{"formula": "Sr in place of Hf paired with a vacancy of O at the 180° domain wall on (010) in polar orthorhombic (Pca21) HfO2", "case": "with the tetragonal pattern kept and the polar layers in register, charge 0, defect at (0, 0, 0) and (0.25, -0.25, 0.25) of the non-polar parent's cell, 3-fold O site, one defect per 53 Å² of wall, wall moving with oxygen staying in its cation tetrahedron", "xc": "LDA on r2SCAN+rVV10 geometries", "remark": "not checked against measurements", "E_b of the pristine domain wall (same wall area) [eV]": 0.191}
{"formula": "a-InGaZnO (In:Ga:Zn = 3:1:2) with one O atom replaced by N", "case": "charge -1, as a nitride ion, with N bonded to In at 2.03 Å, In at 2.04 Å, In at 2.05 Å", "xc": "r2SCAN", "remark": "a learned potential made the glass; in a larger cell the conduction band may take its electrons", "harmonic frequency of the defect's highest localized mode with the host clamped [cm-1]": 744, "Bader partial charge on that nitrogen [e]": -1.48}
{"formula": "gas-phase electron-impact dissociative ionization RuOBr + e⁻ → Br⁺ + RuO + 2e⁻", "xc": "PBE0-D3(BJ)//ωB97X-D3(BJ)", "remark": "not checked against measurements; a ground state's spin is unsure", "thermochemical threshold E_th(0 K) [eV]": 14.85}
{"formula": "gas-phase reaction WCp2H2 → WCp2 + H2", "xc": "ωB97M(2)//PBE0-D3(BJ)", "remark": "not checked against measurements; spin-orbit coupling is treated only roughly", "enthalpy of reaction at 298 K [kJ mol⁻¹]": 196.7}
{"formula": "aqueous conversion of [MoO2(C2H4NO2)(C2H5NO2)(OH)] (distorted octahedral, singlet, ligand bound by 1 amine N and 2 carboxyl O, protonated at amine N) to [MoO2(C2H4NO2)2] (octahedral, singlet, ligand bound by 2 amine N and 2 carboxyl O)", "case": "balanced by liquid water; ligand, in any protonation state: glycinate", "xc": "r2SCAN-D4/SMD//B3LYP-D4 with no outer waters", "remark": "not checked against measurements", "standard Gibbs free energy change at 25 °C [kJ mol⁻¹]": 23.1}
{"formula": "the gas-phase dissociative electron attachment e⁻ + (CH2SiH3)2 → SiH3CH2CH2SiH2 + H⁻", "case": "parent molecule: 1,4-disilabutane", "xc": "r2SCAN-D4//ωB97X-D3(BJ)", "remark": "not checked against measurements", "thermochemical threshold E_th(0 K) [eV]": 3.05}
{"formula": "amorphous InGaZnO4 of low density (5.24 g/cm³)", "case": "In atom (bonded to 6 O; 2.87 Å from the defect) at interstitial H (charge +1; as a hydroxyl; nearest metals Ga at 2.5 Å, Zn at 2.7 Å, In at 2.9 Å, Ga at 3.0 Å and In at 3.0 Å)", "xc": "r2SCAN", "remark": "not checked against measurements; a learned potential made the glass; without the cell's charged background, about 0.2 eV higher per unit of positive charge; with the core hole its sign may differ", "initial-state contribution to the In 1s binding energy shift from the average over In atoms in the defect-free film [eV]": 0.89, "initial-state ΔBE(In 1s) vs. the same atom without the defect [eV]": 0.38}
{"formula": "reaction Ru(Me-amd)* → Ru(CH3NC(CH3)NCH2)* + H* on Ru(0001)", "case": "Me-amd: N,N'-dimethylacetamidinate", "xc": "RPBE//rev-vdW-DF2", "E_TS − E_IS, with the adsorbed reactant as initial state [eV]": 0.65}
{"formula": "the reaction Pt(MeCp)(CH3)* → Pt(MeCp)* + CH3* on Pt(111)", "xc": "optB88-vdW//rev-vdW-DF2", "remark": "this method puts whole depositions too far uphill", "ΔE_r (each adsorbed species calculated separately) [eV]": -0.15}
{"formula": "regular In–O bond near the interface between amorphous In₃GaZn₂O₈ and amorphous Al₂O₃ on top of it", "case": "1.7 Å into the amorphous In3GaZn2O8 from interface 1, total charge 0, reaction: In-O + H2 → In-H + H-O", "xc": "r2SCAN + harmonic transition-state theory", "remark": "one path at one site in one model; may include a change elsewhere in the stack; only H's modes are counted, with one too many at the saddle; no tunnelling; not checked against measurements", "forward kinetic isotope effect, k_H/k_D, at 125 °C": 1.7, "forward kinetic isotope effect, k_H/k_D, at 400 °C": 1.5}
{"formula": "amorphous indium gallium zinc oxide with an atomic ratio of In:Ga:Zn = 1:1:2", "case": "O atom (bonded to 1 In, 1 Ga and 2 Zn; 3.10 Å from the defect) at an O vacancy holding one H (charge -1; as H on metal; the missing O was bonded to 3 In and 1 Zn; nearest metals Zn at 1.9 Å, In at 2.2 Å, In at 2.6 Å, In at 3.1 Å and Zn at 3.7 Å)", "xc": "r2SCAN", "remark": "not checked against measurements; a learned potential made the glass; metals trap two of the electrons, and in HSE06 such forms are almost never as stable as charge +1; includes a lasting rearrangement of the glass; without the cell's charged background, about 0.2 eV higher per unit of positive charge; with the core hole its sign may differ", "initial-state contribution to the O 1s binding energy shift from the average over O atoms in the defect-free film [eV]": 0.30, "initial-state ΔBE(O 1s) vs. the same atom without the defect [eV]": 0.04}
{"formula": "gas-phase electron–SnBrI₃ collision process yielding the SnBrI₂⁺ fragment ion, a neutral I atom and 2 free electrons", "xc": "CCSD(T)//ωB97X-D3(BJ)", "remark": "not checked against measurements", "thermochemical threshold E_th(0 K) [eV]": 10.09}